Calculated properties

| Crystal | Space group | Functional | Electron effective mass at 11° from the a axis [m_0] | Effective electron mass in the b direction [m_0] | Electron effective mass me* at 11° from the (001) normal [m_0] |
|---|---|---|---|---|---|
| K2Nb3Cl9 | No. 12 | r2SCAN+rVV10 | 16 | 21 | 24 |